formula, case, theory, remark, O K-edge NEXAFS onset shift referenced to the same atom without the defect [eV], "ΔE_centroid (O K-edge XAS, relative to the same atom without the defect) [eV]"
amorphous InGaZnO4 of low density (5.53 g/cm³), "O atom (neighbours In at 2.03 Å (which has 5 O), In at 2.09 Å (6 O), In at 2.16 Å (4 O); 3.35 Å from the defect) at an O vacancy (charge 0; the missing O was bonded to 3 In and 1 Ga; nearest metals In at 1.7 Å, Ga at 1.8 Å, In at 2.4 Å, In at 2.6 Å and Zn at 3.3 Å)", r2SCAN with half a core hole, such values missed their lab check; a learned potential made the glass, -0.27, 0.07